Calculated properties

We ran HSE06 on r²SCAN geometries on an O atom (bonded to 3 In and 1 Zn at 1.99 to 2.40 Å) in low-density a-InGaZnO₄ (ρ = 5.24 g/cm³) (undefected host, quenched structure no. 7) (remark: such values missed their lab check; a learned potential made the glass; the sign means little, as η is near 1) and found that its ¹⁷O quadrupolar coupling constant C_Q is 3.53 MHz.